Task: estimate the r2SCAN50 result for a neutral missing La atom (v_La) in cubic CaLa₂O₄ in Fd-3m (supercell size: 28 atoms).
Answer: calculated energy gap between occupied and unoccupied states 3.042 eV, total magnetic moment per cell 3 μB and highest spin moment of any atom 0.879 μB